Computed values

formula, space group, method, result, experiment
rhombohedral SnAsI, R3m, "a calculation of effective masses (r²SCAN on HSE06+D3's structure, without spin-orbit coupling)", minimum eigenvalue of the hole effective-mass tensor 0.47 m₀; hole effective mass in the heaviest direction 1.69 m₀; splitting between the top two valence bands at the VBM 0.00 eV; minimum energy separation to the next conduction band for states near the CBM 1.33 eV; smallest separation ΔE_min to the next band for near-edge hole states 0.00 eV, -
rhombohedral Pb2MgWO6, R3, "a calculation of effective masses (r²SCAN on HSE06's structure, without spin-orbit coupling)", minimum eigenvalue of the hole effective-mass tensor 0.76 m₀; hole effective mass in the heaviest direction 0.91 m₀; splitting between the top two valence bands at the VBM 0.60 eV; minimum energy separation to the next conduction band for states near the CBM 0.00 eV; smallest separation ΔE_min to the next band for near-edge hole states 0.52 eV, -
Mg2Al2Se5, P-3m1, "a calculation of effective masses (r²SCAN on HSE06's structure, without spin-orbit coupling)", minimum eigenvalue of the hole effective-mass tensor 1.23 m₀; splitting between the top two valence bands at the VBM 0.00 eV; minimum energy separation to the next conduction band for states near the CBM 0.22 eV; smallest separation ΔE_min to the next band for near-edge hole states 0.00 eV, -
orthorhombic ScSeBr, Cmcm, "a calculation of effective masses (r²SCAN on HSE06+D3's structure, without spin-orbit coupling)", minimum eigenvalue of the hole effective-mass tensor 0.28 m₀; hole effective mass in the heaviest direction 28.87 m₀; splitting between the top two valence bands at the VBM 0.55 eV; minimum energy separation to the next conduction band for states near the CBM 0.05 eV; smallest separation ΔE_min to the next band for near-edge hole states 0.20 eV, -
Cu7Ga11S20, P222, "a calculation of effective masses (r²SCAN on HSE06+D3's structure, without spin-orbit coupling)", minimum eigenvalue of the hole effective-mass tensor 0.86 m₀; splitting between the top two valence bands at the VBM 0.01 eV; minimum energy separation to the next conduction band for states near the CBM 0.41 eV; smallest separation ΔE_min to the next band for near-edge hole states 0.00 eV; energy separation between the CBM and the opposite-spin conduction band edge 0.00 eV; abs(Ev↑ − Ev↓) 0.00 eV, -
trigonal CuScTe2, P3m1, "a calculation of effective masses (r²SCAN on HSE06's structure, without spin-orbit coupling)", minimum eigenvalue of the hole effective-mass tensor 0.276 m₀; hole effective mass in the heaviest direction 0.522 m₀; splitting between the top two valence bands at the VBM 0.00 eV, -
α-Zr2N2S, -, "a calculation of effective masses (r²SCAN on HSE06's structure, without spin-orbit coupling)", minimum eigenvalue of the hole effective-mass tensor 0.41 m₀; hole effective mass in the heaviest direction 0.57 m₀; splitting between the top two valence bands at the VBM 1.01 eV; minimum energy separation to the next conduction band for states near the CBM 1.87 eV; smallest separation ΔE_min to the next band for near-edge hole states 0.90 eV; average effective mass of the heavier carrier (r2SCAN) 0.50 m₀, -
double perovskite Ba2MgMoO6, -, "a calculation of effective masses (r²SCAN on HSE06's structure, without spin-orbit coupling)", minimum eigenvalue of the hole effective-mass tensor 2.27 m₀; hole effective mass in the heaviest direction 2.27 m₀; splitting between the top two valence bands at the VBM 0.00 eV; minimum energy separation to the next conduction band for states near the CBM 0.77 eV; smallest separation ΔE_min to the next band for near-edge hole states 0.00 eV; average effective mass of the heavier carrier (r2SCAN) 2.27 m₀, -
Ruddlesden-Popper Ba2SnO4, -, "a calculation of effective masses (r²SCAN on HSE06's structure, without spin-orbit coupling)", minimum eigenvalue of the hole effective-mass tensor 1.66 m₀; hole effective mass in the heaviest direction 2.61 m₀; splitting between the top two valence bands at the VBM 0.72 eV; minimum energy separation to the next conduction band for states near the CBM 1.06 eV; smallest separation ΔE_min to the next band for near-edge hole states 0.15 eV; energy separation between the CBM and the opposite-spin conduction band edge 0.00 eV, -
orthorhombic Li3AgS2, Ibam, "a calculation of effective masses (r²SCAN on HSE06's structure, without spin-orbit coupling)", minimum eigenvalue of the hole effective-mass tensor 0.37 m₀; hole effective mass in the heaviest direction 1.02 m₀; splitting between the top two valence bands at the VBM 0.51 eV; minimum energy separation to the next conduction band for states near the CBM 0.35 eV; smallest separation ΔE_min to the next band for near-edge hole states 0.43 eV, -
trigonal CdSnTeO6, P312, "a calculation of effective masses (r²SCAN on HSE06's structure, without spin-orbit coupling)", minimum eigenvalue of the hole effective-mass tensor 2.37 m₀; hole effective mass in the heaviest direction 7.41 m₀; splitting between the top two valence bands at the VBM 0.19 eV; minimum energy separation to the next conduction band for states near the CBM 4.28 eV; smallest separation ΔE_min to the next band for near-edge hole states 0.01 eV, -
chalcopyrite CuGaS2, -, DFT (r2SCAN), minimum eigenvalue of the hole effective-mass tensor 0.71 m₀; hole effective mass in the heaviest direction 1.06 m₀; DOS effective mass md* for holes 0.94 m₀; splitting between the top two valence bands at the VBM 0.13 eV; smallest separation ΔE_min to the next band for near-edge hole states 0.06 eV; abs(Ev↑ − Ev↓) 0.00 eV, hole mass 0.69 m_e (chalcopyrite)
chalcopyrite CaGeN2, -, "a calculation of effective masses (r²SCAN on LDA's structure, without spin-orbit coupling)", minimum eigenvalue of the hole effective-mass tensor 0.48 m₀; hole effective mass in the heaviest direction 1.88 m₀; DOS effective mass md* for holes 1.14 m₀; splitting between the top two valence bands at the VBM 0.78 eV; smallest separation ΔE_min to the next band for near-edge hole states 0.68 eV, -
orthorhombic ordered Mg0.25Cd0.75O, Pmn21, "a calculation of effective masses (r²SCAN on HSE06's structure, without spin-orbit coupling)", minimum eigenvalue of the hole effective-mass tensor 1.71 m₀; hole effective mass in the heaviest direction 3.95 m₀; splitting between the top two valence bands at the VBM 0.04 eV; minimum energy separation to the next conduction band for states near the CBM 3.74 eV; smallest separation ΔE_min to the next band for near-edge hole states 0.00 eV; average effective mass of the heavier carrier (r2SCAN) 2.55 m₀, -
trigonal CuScS2, P3m1, "a calculation of effective masses (r²SCAN on HSE06's structure, without spin-orbit coupling)", minimum eigenvalue of the hole effective-mass tensor 0.79 m₀; hole effective mass in the heaviest direction 1.19 m₀; splitting between the top two valence bands at the VBM 0.00 eV; minimum energy separation to the next conduction band for states near the CBM 1.44 eV; smallest separation ΔE_min to the next band for near-edge hole states 0.00 eV; energy separation between the CBM and the opposite-spin conduction band edge 0.00 eV, -
rhombohedral Li2GeTeO6, R3, "a calculation of effective masses (r²SCAN on HSE06's structure, without spin-orbit coupling)", minimum eigenvalue of the hole effective-mass tensor 4.40 m₀; hole effective mass in the heaviest direction 8.09 m₀; splitting between the top two valence bands at the VBM 0.16 eV; r2SCAN minimum direct CB1–CB2 splitting near the CBM 3.09 eV; smallest separation ΔE_min to the next band for near-edge hole states 0.02 eV, -
NbNS, Pmmn, r²SCAN+D4, minimum eigenvalue of the hole effective-mass tensor 0.14 m₀; hole effective mass in the heaviest direction 2.18 m₀; splitting between the top two valence bands at the VBM 0.35 eV; hole effective mass averaged in the layer plane 0.17 m₀, -
rhombohedral InGaO3, R3c, "a calculation of effective masses (r²SCAN on HSE06's structure, without spin-orbit coupling)", minimum eigenvalue of the hole effective-mass tensor 2.35 m₀; hole effective mass in the heaviest direction 2.55 m₀; splitting between the top two valence bands at the VBM 0.22 eV; r2SCAN minimum direct CB1–CB2 splitting near the CBM 3.44 eV; smallest separation ΔE_min to the next band for near-edge hole states 0.00 eV, -
tetragonal Ca6SiN2Se, P4/mmm, "a calculation of effective masses (r²SCAN on HSE06's structure, without spin-orbit coupling)", minimum eigenvalue of the hole effective-mass tensor 0.31 m₀; hole effective mass in the heaviest direction 1.52 m₀; splitting between the top two valence bands at the VBM 0.00 eV; minimum energy separation to the next conduction band for states near the CBM 0.02 eV; smallest separation ΔE_min to the next band for near-edge hole states 0.00 eV; average effective mass of the heavier carrier (r2SCAN) 0.42 m₀, -
CaBePH, P4/nmm, "a calculation of effective masses (r²SCAN on HSE06's structure, without spin-orbit coupling)", minimum eigenvalue of the hole effective-mass tensor 0.41 m₀; splitting between the top two valence bands at the VBM 0.00 eV; minimum energy separation to the next conduction band for states near the CBM 0.49 eV; smallest separation ΔE_min to the next band for near-edge hole states 0.00 eV, -
SnGeO3, R-3, DFT (r2SCAN), minimum eigenvalue of the hole effective-mass tensor 0.40 m₀; hole effective mass in the heaviest direction 0.80 m₀; splitting between the top two valence bands at the VBM 2.17 eV; minimum energy separation to the next conduction band for states near the CBM 0.85 eV; smallest separation ΔE_min to the next band for near-edge hole states 1.99 eV, -
tetragonal Li2CaSbH, P4/mmm, "a calculation of effective masses (r²SCAN on HSE06's structure, without spin-orbit coupling)", minimum eigenvalue of the hole effective-mass tensor 0.13 m₀; hole effective mass in the heaviest direction 0.37 m₀; splitting between the top two valence bands at the VBM 2.83 eV; minimum energy separation to the next conduction band for states near the CBM 0.00 eV; smallest separation ΔE_min to the next band for near-edge hole states 2.69 eV, -
orthorhombic ordered Sn0.5Si0.5O2, Cmmm, "a calculation of effective masses (r²SCAN on HSE06's structure, without spin-orbit coupling)", minimum eigenvalue of the hole effective-mass tensor 1.34 m₀; hole effective mass in the heaviest direction 1.68 m₀; splitting between the top two valence bands at the VBM 0.89 eV; minimum energy separation to the next conduction band for states near the CBM 3.64 eV; smallest separation ΔE_min to the next band for near-edge hole states 0.68 eV, -
rhombohedral Ba2LaTaO6, R-3, "a calculation of effective masses (r²SCAN on HSE06's structure, without spin-orbit coupling)", minimum eigenvalue of the hole effective-mass tensor 2.61 m₀; hole effective mass in the heaviest direction 3.79 m₀; splitting between the top two valence bands at the VBM 0.21 eV; minimum energy separation to the next conduction band for states near the CBM 0.09 eV; smallest separation ΔE_min to the next band for near-edge hole states 0.01 eV, -
cubic Ag3TaTe4, P-43m, "a calculation of effective masses (r²SCAN on HSE06's structure, without spin-orbit coupling)", minimum eigenvalue of the hole effective-mass tensor 0.63 m₀; hole effective mass in the heaviest direction 0.63 m₀; DOS effective mass md* for holes 1.75 m₀; splitting between the top two valence bands at the VBM 0.00 eV; smallest separation ΔE_min to the next band for near-edge hole states 0.00 eV, -
orthorhombic Ca3FeAs3, Pnma, DFT (r2SCAN), minimum eigenvalue of the hole effective-mass tensor 2.81 m₀; hole effective mass in the heaviest direction 5.33 m₀; DOS effective mass md* for holes 5.51 m₀; splitting between the top two valence bands at the VBM 0.00 eV; smallest separation ΔE_min to the next band for near-edge hole states 0.00 eV; abs(Ev↑ − Ev↓) 0.00 eV, -
orthorhombic Ba2SrAsN, Ama2, "a calculation of effective masses (r²SCAN on HSE06's structure, without spin-orbit coupling)", minimum eigenvalue of the hole effective-mass tensor 0.20 m₀; hole effective mass in the heaviest direction 0.68 m₀; splitting between the top two valence bands at the VBM 0.20 eV; minimum energy separation to the next conduction band for states near the CBM 0.17 eV; smallest separation ΔE_min to the next band for near-edge hole states 0.12 eV; average effective mass of the heavier carrier (r2SCAN) 0.49 m₀, -
cubic Sr2ZnTeO6, Fm-3m, "a calculation of effective masses (r²SCAN on HSE06's structure, without spin-orbit coupling)", minimum eigenvalue of the hole effective-mass tensor 2.06 m₀; hole effective mass in the heaviest direction 2.06 m₀; splitting between the top two valence bands at the VBM 0.00 eV; minimum energy separation to the next conduction band for states near the CBM 3.79 eV; smallest separation ΔE_min to the next band for near-edge hole states 0.00 eV, -
trigonal CaBe2P2, P-3m1, "a calculation of effective masses (r²SCAN on HSE06's structure, without spin-orbit coupling)", minimum eigenvalue of the hole effective-mass tensor 0.29 m₀; hole effective mass in the heaviest direction 0.63 m₀; splitting between the top two valence bands at the VBM 0.00 eV; minimum energy separation to the next conduction band for states near the CBM 1.02 eV; smallest separation ΔE_min to the next band for near-edge hole states 0.00 eV, -
trigonal CaPbTeO6, P312, "a calculation of effective masses (r²SCAN on HSE06's structure, without spin-orbit coupling)", minimum eigenvalue of the hole effective-mass tensor 5.62 m₀; hole effective mass in the heaviest direction 6.77 m₀; splitting between the top two valence bands at the VBM 0.29 eV; minimum energy separation to the next conduction band for states near the CBM 2.88 eV; smallest separation ΔE_min to the next band for near-edge hole states 0.07 eV, -
cubic TlBa2NbO6, Fm-3m, "a calculation of effective masses (r²SCAN on HSE06's structure, without spin-orbit coupling)", minimum eigenvalue of the hole effective-mass tensor 0.75 m₀; hole effective mass in the heaviest direction 0.75 m₀; splitting between the top two valence bands at the VBM 0.00 eV; minimum energy separation to the next conduction band for states near the CBM 1.19 eV; smallest separation ΔE_min to the next band for near-edge hole states 0.00 eV, -
Y3InSb4O16, P2, "a calculation of effective masses (r²SCAN on HSE06's structure, without spin-orbit coupling)", minimum eigenvalue of the hole effective-mass tensor 1.54 m₀; hole effective mass in the heaviest direction 45.12 m₀; splitting between the top two valence bands at the VBM 0.05 eV; minimum energy separation to the next conduction band for states near the CBM 1.72 eV; smallest separation ΔE_min to the next band for near-edge hole states 0.02 eV; energy separation between the CBM and the opposite-spin conduction band edge 0.00 eV, -